First-principles data

| formula | symmetry | functional | elastic modulus C33 [GPa] | elastic modulus C44 [GPa] | elastic modulus C66 [GPa] |
|---|---|---|---|---|---|
| ErPdSb | F-43m | PBE+D3 | 160 | 53.1 | 53.1 |